compound; space group; method; result
Zr₃S₅Se; Cm, #8; r2SCAN+D3(BJ); calculated band gap 1.06 eV
Mg₂LaZn₂; I4/mmm, #139; PBEsol; volume 22.3 Å³ per atom